Simulation summary

formula	space group	method	remark	heat of formation [eV/atom]
Al1 Nb1 O4	C2/c	SOGGA	doubtful: it includes the strain energy of another functional's geometry	-2.82